Calculated properties

## In3Ga2AlAs6 (P3m1)
DFT-HSE06 results
calculated min. direct gap: 0.791 eV

## Nb$_{2}$SeC (Imm2)
PW91 results
remark: doubtful: it includes the strain energy of another functional's geometry
formation energy per atom: -0.42 eV/atom

## Tl$_{2}$Ba (P6/mmm)
SCAN results
DOS near E$_{F}$ (about ±0.2 eV): 0.739 states/eV per atom
Fermi velocity averaged over the Fermi surface: 5.831 10⁵ m/s

## Ni$_{3}$PtSi$_{4}$ (Pmc2$_{1}$), +3% (001) biaxial strain
DFT-PBE results
a: 3.512 Å
unit cell dimension b: 11.88 Å
unit-cell edge length c: 5.143 Å
mass per unit volume: 7.486 g/cm3
mean distance to the closest neighbouring atom: 2.337 Å
min. Pt–1NN distance: 2.396 Å

## Sn$_{5}$SiGe$_{6}$ (P31m), under biaxial strain of +2% in the (0001) plane, other dimensions fixed
DFT-PBE results
E$_{strain}$: 8.221 meV per atom
mean biaxial stress (tension positive): 2.251 GPa

## GaIn$_{4}$Sb$_{5}$ (Imm2)
DFT-PBEsol results
V/N: 33.4 Å^3/atom

## W8CoPtSi2 (P422)
SevenNet-0 (machine-learned potential) results
remark: without LO-TO splitting
highest-frequency Γ mode without LO–TO splitting: 439 cm^-1

## hexagonal WVS4 (P-6m2), under biaxial strain of +1% in the (0001) plane, other dimensions fixed
PBE+D3(BJ) results
mean distance to the closest neighbouring atom: 2.382 Å
min. S–1NN distance: 2.353 Å
longest center-to-vertex distance in the S coordination polyhedron: 2.412 Å